compound, space group, functional, MCA constant K from DFT-PBE [MJ/m³], E_MCA per magnetic atom from DFT-PBE [meV], orbital moment at the site with the largest magnetic moment (PBE) [μ_B]
tetragonal FeNi2Ir, "P4/mmm, #123", PBE with spin-orbit coupling in second variation, 4.64, 0.353, 0.115